Calculated properties

crystal & space group & system & method & remark & theoretical band gap [eV] & expt. \\
\hline
tetragonal Mg$_2$STe & I$\bar{4}$2d & - & DFT (LDA) & - & 2.26 & - \\
rhombohedral Sn$_3$TeSe$_5$ & R3 & on the lattice of Pt3TeSe5 & r²SCAN+D3(BJ) & - & 0.00 & - \\
orthorhombic ZrPSe & Immm & - & r²SCAN+SOC & - & 0.00 & - \\
tetragonal Cs$_2$SF$_4$Cl$_2$ & I4/m & - & evGW0@r²SCAN & - & 4.96 & - \\
MgTiRhTl & F-43m & - & GW (G0W0 from r²SCAN) & - & 0.78 & - \\
rhombohedral AlB$_3$P$_4$ & R3m & - & DFT-PBEsol & - & 0.00 & - \\
GeSi7 & Cm & on the lattice of SnSi7 & hybrid DFT (HSE06) & - & 1.21 & - \\
α-tin & Fd$\bar{3}$m & at 1 GPa & hybrid DFT (HSE06) & - & 0.00 & Sn (α, Fd-3m) at ambient pressure: band gap 0.0 eV (300 K) \\
orthorhombic Al$_2$STe$_2$ & Imm2 & - & r²SCAN0 & - & 4.13 & - \\
monoclinic ZrLi$_2$Na$_2$O$_4$ & C2/m & - & mBEEF & - & 4.20 & - \\
monoclinic SnTi$_2$ZrS$_8$ & P2/m & - & rVV10 & - & 0.00 & - \\
hexagonal Ag$_2$Hf & P6/mmm & - & DFT-PBEsol & - & 0.00 & - \\
rhombohedral Al$_3$Ga$_4$PAs$_6$ & R3m & -3% uniaxial strain along [0001] & DD-r²SCANH & - & 1.67 & - \\
ordered Rb$_{0.5}$K$_{0.5}$PbSb & No. 99 & - & DFT-PBEsol & - & 0.00 & - \\
Ga4AlP4As & Imm2 & -1.6% biaxial strain in the (010) plane & hybrid DFT (HSE06) & - & 1.91 & - \\
orthorhombic Ni$_2$Sc$_2$Si & Immm & -0.75% biaxial strain in the (001) plane & hybrid DFT (HSE06) & - & 0.00 & - \\
cubic LiK$_2$Sb & F$\bar{4}$3m & - & DFT (LDA) & - & 1.09 & - \\
RuNi & Pmmn & - & SOGGA & - & 0.00 & - \\
Al2SnSe & I-42d & - & B3LYP & - & 1.91 & - \\
LiInAs & P-3m1 & on the lattice of LiInP & PBEsol+D3(BJ) & doubtful: the gap is so narrow that the bands may be crossed or inverted & 0.09 & - \\
monoclinic Bi$_3$AsS$_3$Te$_3$ & Pm & on the lattice of Bi3SbS3Te3 & HSE06+D3(BJ) & - & 0.49 & - \\
orthorhombic ZnMgSSe & Pmm2 & -1% biaxial strain in the (001) plane & HSE12 & - & 3.52 & - \\
GaAl5P6 & P-4m2 & at 1 GPa & GW (G0W0 from HSE06) & - & 2.46 & - \\
tetragonal Ga$_2$InAu & P4/mmm & - & DFT-PBEsol & - & 0.00 & - \\
triclinic TiHfWO$_6$ & P1 & - & DFT-PBEsol & doubtful: the gap is so narrow that the bands may be crossed or inverted & 0.04 & - \\
tetragonal Al$_4$Ta$_2$Sc & I4/mmm & - & MS-B86bl & - & 0.00 & - \\
Cd3HgS2Se2 & R3m & +2% biaxial strain in the (10-10) plane & DFT (r2SCAN) & - & 0.48 & - \\
monoclinic Ba$_2$H$_2$BrCl$_3$ & Pm & - & hybrid DFT (HSE06) & - & 6.36 & - \\
rhombohedral Hg$_2$Cd$_3$Se$_5$ & R3m & on the lattice of Cd3Hg2S5 & DFT-PBEsol & - & 0.00 & - \\
trigonal AlRuW & P3$_1$12 & on the lattice of WCuAl & DFT-PBEsol & - & 0.00 & - \\
hexagonal AgBaSi & P6$_3$/mmc & - & HSE12s+SOC & - & 0.00 & - \\
YBiOS2 & Ima2 & - & LDA (VWN) & - & 1.40 & - \\